DFT results

| Compound | Space group | Theory | Modulus of rigidity [GPa] | Young modulus [GPa] |
|---|---|---|---|---|
| HfPd$_{2}$Zn | I4/mmm | DFT (r2SCAN) | 55 | 148 |
| CaSnI$_{4}$ | P2/m | DFT (r2SCAN) | 5 | 13 |
| BaCaZr$_{2}$O$_{6}$ | Pmn2$_{1}$ | DFT (r2SCAN) | 84 | 213 |
| La$_{4}$Cu$_{3}$RhO$_{12}$ | P2$_{1}$/c | DFT (r2SCAN) | 68 | 178 |
| La$_{3}$Bi$_{5}$O$_{8}$I$_{4}$Cl$_{4}$ | Pmm2 | r2SCAN+rVV10 | 26 | 66 |
| FeSiN$_{2}$ | Pna2$_{1}$ | DFT (r2SCAN) | 96 | 249 |
| Zn3Ga4Al3Ge3N13 | P21 | DFT (r2SCAN) | 113 | 283 |
| CdPd$_{2}$Te$_{6}$ | Pbca | r2SCAN+rVV10 | 18 | 50 |
| rock-salt indium(II) selenide | - | r2SCAN+rVV10 | 14 | 39 |
| Na3BO3 | P63/m | DFT (r2SCAN) | 29 | 75 |
| Au3Be2AgO8 | P2_1/m | r2SCAN+rVV10 | 52 | 139 |
| CeNi$_{3}$ | Immm | DFT (r2SCAN) | 32 | 89 |
| BaSrSc$_{2}$Rh$_{4}$ | P4/mmm | DFT (r2SCAN) | 28 | 76 |
| Cd$_{2}$SiAs$_{2}$Br$_{2}$ | I$\bar{4}$2d | r2SCAN+rVV10 | 15 | 40 |
| CuSbF$_{6}$ (cuprous hexafluoroantimonate) | Fm$\bar{3}$m | DFT (r2SCAN) | 16 | 45 |
| Ag$_{4}$Ru$_{4}$O$_{13}$ | P2/c | DFT (r2SCAN) | 68 | 176 |
| CrBi2SiO8 | P2_1/m | DFT (r2SCAN) | 27 | 68 |
| PdAu$_{17}$Al$_{36}$ | P4/mmm | DFT (r2SCAN) | 45 | 121 |
| Ge3Si37C40 | Cm | r2SCAN+rVV10 | 199 | 461 |
| Ni2Sb | P4/nmm | DFT (r2SCAN) | 46.7 | 127 |
| Nb6Hg2Zn | I4/mmm | DFT (PBEsol) | 51 | 137 |
| HfS2 | P-3m1 | DFT (r2SCAN) | 21 | 49 |
| Gd$_{2}$YMg$_{2}$Si$_{3}$O$_{11}$N | I$\bar{4}$ | DFT (r2SCAN) | 94 | 237 |
| Hg$_{2}$Cd$_{5}$Zn$_{2}$Te$_{3}$Se$_{6}$ | P1 | r2SCAN+rVV10 | 16 | 44 |
| Rb$_{2}$Pd$_{3}$Se$_{4}$ | Fmmm | DFT (r2SCAN) | 9 | 24 |
| beta-mercury(I) molybdate | - | r2SCAN+rVV10 | 13 | 34 |
| Mg$_{5}$TeSe$_{4}$ | I4/m | r2SCAN+rVV10 | 44 | 108 |
| Fe$_{3}$SnGe | R$\bar{3}$m | DFT (r2SCAN) | 49 | 126 |
| Mg$_{10}$Sb$_{2}$Te$_{7}$ | I$\bar{4}$m2 | r2SCAN+rVV10 | 15 | 41 |
| Cu$_{2}$SnTe$_{3}$ | Imm2 | r2SCAN+rVV10 | 23 | 61 |
| Ca$_{4}$Sc$_{7}$ZrO$_{16}$ | Pmc2$_{1}$ | DFT (r2SCAN) | 90 | 226 |
| CdMnHf$_{2}$O$_{7}$ | Cmcm | DFT (r2SCAN) | 108 | 277 |